Within PET-OMAD-S+D3(BJ) (machine-learned potential), a 2D form of VReSe2S2 (+1% uniaxial strain in its plane, at right angles to a shortest lattice vector, other dimensions held) is found to have a strain energy of 1.088 meV per atom and a uniaxial stress as force per unit width (positive for tension) of 1.161 N/m.
SnO [Pmn21] (-0.5% uniaxial strain along [001]) was studied in PBEsol+D3(BJ) (remark: doubtful: it relaxed to a cell whose proportions differ from the given one's by over 8%), where its strain energy equals 0.053 meV per atom and its σ (uniaxial, tension positive) equals -0.265 GPa.
InGaN2 [Pmn21] (-2% biaxial strain in the (001) plane) was studied in GFN1-xTB (tight binding), where its strain energy equals 6.651 meV per atom and its average of the two in-plane principal stresses (tension taken as positive) equals -3.680 GPa.
Within PBE+D3(BJ), ordered SnS1.5Se0.5 [P3m1, No. 156] (+0.75% biaxial strain in the (0001) plane) is found to have a strain energy of 1.104 meV per atom and an average of the two in-plane principal stresses (tension taken as positive) of 1.001 GPa.
Within PET-OMat-S (machine-learned potential), La4AgAuCu2Se8 [P2] (+1.5% uniaxial strain along [010]) is found to have a strain energy of 0.535 meV per atom and a σ (uniaxial, tension positive) of 0.469 GPa.
Within DFT (PBEsol), Y2Sc2GaN5 [R3m, No. 160] (-3% biaxial strain in the (0001) plane, other dimensions held) is found to have a strain energy of 35.11 meV per atom and an average of the two in-plane principal stresses (tension taken as positive) of -16.34 GPa.
Within PBE+D3, half-Heusler lithium zinc nitride (-0.8% biaxial strain in the (110) plane) is found to have a strain energy of 1.440 meV per atom and an average of the two in-plane principal stresses (tension taken as positive) of -2.798 GPa.
A 2D form of SnSiSSe3 (+1.2% biaxial strain in its plane) was studied in MACE-MPA-0 (machine-learned potential), where its strain energy equals 3.320 meV per atom and its average in-plane stress (tensile positive) equals 1.123 N/m.
Within PET-OMat-S (machine-learned potential), FeCo6Pt [P4/mmm, No. 123] (+1.5% biaxial strain in the (110) plane) is found to have a strain energy of 5.598 meV per atom and an average of the two in-plane principal stresses (tension taken as positive) of 5.048 GPa.
Zr3Cu [Pm-3m] (-1.5% uniaxial strain along [111], other dimensions held) was studied in PET-OMat-S (machine-learned potential), where its strain energy equals 1.769 meV per atom and its σ (uniaxial, tension positive) equals -1.959 GPa.
Ba2Zn3As2O2 [I4/mmm, No. 139] (+1.5% biaxial strain in the (100) plane) was studied in PBEsol+D3, where its strain energy equals 3.597 meV per atom and its average of the two in-plane principal stresses (tension taken as positive) equals 2.011 GPa.
YGaN2 [P3m1, No. 156] (-2.4% biaxial strain in the (0001) plane) was studied in HSE06 hybrid DFT (remark: doubtful: it includes the strain energy of another functional's geometry), where its strain energy equals 11.85 meV per atom.
Within PET-MAD-S 1.6 (machine-learned potential), a 2D form of ZrTiSe2Te2 (+1.5% biaxial strain in its plane) is found to have a strain energy of 3.960 meV per atom and an average in-plane stress (tensile positive) of 0.988 N/m.
La2Y2N3F3 [Pm] (-0.8% uniaxial strain along [001]) was studied in SevenNet-0 (machine-learned potential), where its strain energy equals 0.266 meV per atom and its σ (uniaxial, tension positive) equals -0.613 GPa.
InGaPAs [Pmm2, No. 25] (+2.4% uniaxial strain along [010]) was studied in AM05, where its strain energy equals 4.172 meV per atom and its σ (uniaxial, tension positive) equals 2.248 GPa.
2H-WSSe [P6_3mc, No. 186] (+3.6% shear strain between [0001] and [11-20]) was studied in PBE+D3(BJ), where its strain energy equals 1.662 meV per atom and its σ_shear equals 0.767 GPa.
KLiTa2O6 [Pmm2, No. 25] (-0.8% uniaxial strain along [010]) was studied in DFT (PBE), where its strain energy equals 0.870 meV per atom and its σ (uniaxial, tension positive) equals -2.522 GPa.
Within PET-OMAD-S+D3(BJ) (machine-learned potential), a 2D form of Hf3S4Se2 (-0.75% biaxial strain in its plane) is found to have a strain energy of 1.099 meV per atom and an average in-plane stress (tensile positive) of -0.635 N/m.
TaNbC [P3m1, No. 156] (+3% biaxial strain in the (10-10) plane) was studied in DFT (PBEsol), where its strain energy equals 32.30 meV per atom and its average of the two in-plane principal stresses (tension taken as positive) equals 12.06 GPa.
Within SevenNet-0 (machine-learned potential), CaMg2Bi2 [P-3m1, No. 164] (-4.5% uniaxial strain along [11-20], other dimensions held) is found to have a strain energy of 8.901 meV per atom and a σ (uniaxial, tension positive) of -2.207 GPa.
Within DFT (PBEsol), titanium(IV) oxide [P6_422, No. 181] (-1% biaxial strain in the (0001) plane) is found to have a strain energy of 0.895 meV per atom and an average of the two in-plane principal stresses (tension taken as positive) of -0.684 GPa.
HfZr3C2N2 [Cm, No. 8] (-4.5% biaxial strain in the (001) plane, other dimensions held) was studied in DFT-LDA, where its strain energy equals 117.5 meV per atom and its average of the two in-plane principal stresses (tension taken as positive) equals -38.78 GPa.
Sc5InN6 [C2/m, No. 12] (-1.6% biaxial strain in the (001) plane) was studied in PET-OMAD-S (machine-learned potential), where its strain energy equals 7.926 meV per atom and its average of the two in-plane principal stresses (tension taken as positive) equals -7.213 GPa.
NiCu5 [C2/m, No. 12] (-1.5% biaxial strain in the (001) plane) was studied in EAM (force field), where its strain energy equals 5.077 meV per atom and its average of the two in-plane principal stresses (tension taken as positive) equals -4.821 GPa.
monoclinic cobalt monogermanide (-0.8% biaxial strain in the (001) plane) was studied in PET-OMat-S (machine-learned potential), where its strain energy equals 1.457 meV per atom and its average of the two in-plane principal stresses (tension taken as positive) equals -2.253 GPa.
Within PET-OMat-S (machine-learned potential), Ti3Zn [Pmm2, No. 25] (+1.5% biaxial strain in the (001) plane) is found to have a strain energy of 3.351 meV per atom and an average of the two in-plane principal stresses (tension taken as positive) of 2.172 GPa.
Within PET-OMat-S+D3(BJ) (machine-learned potential), Sb2Te3 [R-3m] (+3% uniaxial strain along [11-20]) is found to have a strain energy of 2.514 meV per atom and a σ (uniaxial, tension positive) of 0.792 GPa.
Li2AgBi [F-43m, No. 216] (+1.5% uniaxial strain along [001], other dimensions held) was studied in PET-OMat-S (machine-learned potential), where its strain energy equals 0.555 meV per atom and its σ (uniaxial, tension positive) equals 0.577 GPa.
hexagonal close-packed metallic silver (+2.4% biaxial strain in the (10-10) plane) was studied in EAM (force field), where its strain energy equals 8.644 meV per atom and its average of the two in-plane principal stresses (tension taken as positive) equals 3.307 GPa.
Sn2GeSeTe2 [P-3m1] (+1.2% shear strain between [0001] and [1-100]) was studied in PET-OMat-S (machine-learned potential), where its strain energy equals 0.566 meV per atom and its σ_shear equals 0.507 GPa.
ordered Ga0.75Al0.25N [Pm, No. 6] (+2.4% uniaxial strain along [010]) was studied in PET-OMAD-S+D3(BJ) (machine-learned potential), where its strain energy equals 5.397 meV per atom and its σ (uniaxial, tension positive) equals 6.505 GPa.
BST 50/50 [P4/mmm, No. 123] (-1% uniaxial strain along [001]) was studied in DFT (PBE), where its strain energy equals 0.986 meV per atom and its σ (uniaxial, tension positive) equals -2.568 GPa.